Calculated properties

| Crystal | Space group | Case | Functional | Remark | Highest phonon wavenumber at q = 0 (without LO–TO splitting) [1/cm] |
|---|---|---|---|---|---|
| LuNbAl4 | No. 216 | - | MACE-MPA-0 (machine-learned potential) | without LO-TO splitting | 448 |
| PtNiS4 | C2/m | - | rVV10 | without LO-TO splitting | 340 |
| In2Ga2S5Se | C2 | -3% uniaxial strain along [100] | DFT-HSE06 | without LO-TO splitting | 364 |
| LuScTa2O8 | No. 5 | - | MACE-MPA-0 (machine-learned potential) | without LO-TO splitting | 791 |
| Pt2Co3 | No. 166 | - | DFT-r2SCAN | without LO-TO splitting | 277 |
| Zr4CoCu | Cmmm | - | DFT-HSE06 | without LO-TO splitting | 230 |
| cubic CaSiO3 perovskite | Pm-3m | +3% biaxial strain in the (110) plane | B1WC | without LO-TO splitting | 733 |
| Mg3Sc4Zr | No. 123 | - | DFT-PBEsol | without LO-TO splitting | 260 |
| Zr2PdZn3In2 | No. 115 | - | MACE-MPA-0 (machine-learned potential) | without LO-TO splitting | 202 |
| Pb3Sn2Se5 | No. 71 | - | DFT-PBEsol | without LO-TO splitting | 146 |
| Cd2HgZn3S6 | P3m1 | -2% biaxial strain in the (10-10) plane | DFT-r2SCAN | without LO-TO splitting | 349 |
| MnAuGa | No. 194 | - | PET-OMat-S (machine-learned potential) | without LO-TO splitting | 200 |